First-principles data

Task: estimate the PBE result for a niobium dopant on a zirconium site (Nb_Zr) in Co2Zr (space group Fd-3m, no. 227) (1 out of 8).
Answer: DOS near E_F (about ±0.4 eV) 1.220 states/eV per atom

Task: estimate the HSEsol result for a (11-20) slab of As2In3P (space group P3m1, no. 156) (8.5 Å thin film).
Answer: electron affinity 3.84 eV